[PET-OMAD-S (machine-learned potential)] Sn2La6NO (No. 225), As at the N position (As_N), 1 of 4 replaced: substitution energy E_sub = 2.2 eV
[TPSS] Au4In5Sn3 (Fmm2), neutral In vacancy (site 1 of 3), 24-atom cell: electronic DOS in a window of about ±0.4 eV centered on the Fermi energy = 0.367 states/eV per atom
[DFT-r2SCAN] YScO3 (Imma): calculated widest gap in the density of states around E_F = 4.199 eV, calculated gap between the highest occupied and lowest unoccupied levels = 4.199 eV [experiment: YScO3 (phase not stated): band gap = 5.8 eV (film, co-sputtered on Ge)]
[DFT-HSE06] RhAuIn4 (P4/mmm), (101) surface, 7.4 Å film (remark: doubtful: it includes the strain energy of another functional's geometry): surface energy σ = 0.8 J/m2
[r²SCAN+SOC] Zr4Hf3CN6 (No. 1), neutral N vacancy (V_N) (site 1 of 6), relative to the pure elements, supercell of 28 atoms (remark: doubtful: it includes the strain energy of another functional's geometry): formation energy E_f = 3.5 eV
[DFT (LDA)] ordered ScSe0.8S0.2 (No. 87): electronic DOS in a window of about ±0.2 eV centered on the Fermi energy = 0.478 states/eV per atom
[PET-MAD-S 1.6 (machine-learned potential)] ZrMgLi2Se4 (No. 10): K_0 = 47 GPa
[r²SCAN+D4] In2Po5 (No. 12), sheet, number of layers: 2: CBM depth below vacuum = 3.9 eV
[rVV10] Au2SnF8 (No. 2): K_0 = 30 GPa
[WC] WLaO4 (No. 15): electronic DOS in a window of about ±0.4 eV centered on the Fermi energy = 0.453 states/eV per atom
[DFT-r2SCAN] CaMg2Ir (Cmcm): electronic DOS in a window of about ±0.4 eV centered on the Fermi energy = 0.408 states/eV per atom
[DFT-PBEsol] ReCoSr2O6 (No. 87), neutral O vacancy (V_O) (6-fold site), relative to the pure elements, supercell of 30 atoms (remark: doubtful): formation energy E_f = 4.5 eV
[rVV10] PdSiS3 (No. 12), Sb at the Pd position (Sb_Pd), 1 of 6 replaced (remark: doubtful: the moment doesn't fit the electron count, so bands are partly filled on this k-mesh): total spin moment m_s of the cell = 0.777 μB, largest local spin magnetic moment μ_spin = 0.353 μB
[DFT-r2SCAN] CuNi2 (No. 15): electronic DOS in a window of about ±0.2 eV centered on the Fermi energy = 1.330 states/eV per atom, degree of spin polarisation around E_F = -76.35 %, largest local spin magnetic moment μ_spin = 0.630 μB
[DFT (LDA)] L12 TiPt3 (Pm-3m), (311) surface, 7.1 Å film (remark: doubtful: it includes the strain energy of another functional's geometry): surface energy σ = 2.6 J/m2
[DFT-r2SCAN] ordered Sn0.25Ge0.75 (No. 63), (001) surface, 6.3 Å layer with hydrogen surface passivation: nucleus-to-nucleus film thickness excluding hydrogen atoms = 4.167 Å, shortest distance between non-H atoms = 2.438 Å
[DFT-PBEsol] ordered Cd0.2Hg0.2Mg0.5Zn0.1Se (No. 6): D_calc = 4.974 g/cc, mean distance to the closest neighbouring atom = 2.568 Å, cell parameter a = 7.337 Å, b = 4.236 Å, unit-cell parameter c = 17.39 Å, ∠(a, c) of the conventional cell = 98.09 degrees
[DFT-r2SCAN] ScNi2 (Fd-3m), Nb substituting for Sc, 1 in 8: substitution energy E_sub = 1.2 eV
[r²SCAN+rVV10] Zn2Sr2P3 (No. 2), Pb at the P position (Pb_P) (4-fold site), 1 of 12 replaced (remark: doubtful: it includes the strain energy of another functional's geometry): substitution energy E_sub = 2.6 eV
[DFT-r2SCAN] In7Sc3 (No. 2), Hf at the Sc position (Hf_Sc) (next to 10 In and 2 Sc), 1 of 9 replaced: substitution energy E_sub = 0.7 eV
[SevenNet-0 (machine-learned potential)] D019 Co3Mo, Mn at the Mo position (Mn_Mo), 1 of 6 replaced: substitution energy E_sub = 0.3 eV
[DFT-r2SCAN] Ba2F2BrI (No. 99), S at the Br position (S_Br), 1 of 4 replaced (remark: doubtful: two programs disagree under PBEsol): largest local spin magnetic moment μ_spin = 0.847 μB
[optB88-vdW] AgLaSeTe (No. 14), neutral Se on the Te site (Se_Te), relative to the pure elements, supercell of 32 atoms (remark: doubtful: it includes the strain energy of another functional's geometry): formation energy E_f = -0.4 eV
[DFT-PBEsol] SrTeO4, (100) film, thickness t ≈ 8 Å: calculated E_g = 1.4 eV